{"compound": "AgAsO4", "space_group": "C2/c, monoclinic", "method": "DD-r²SCANH with spin-orbit coupling", "calculated band gap [eV]": 3.34}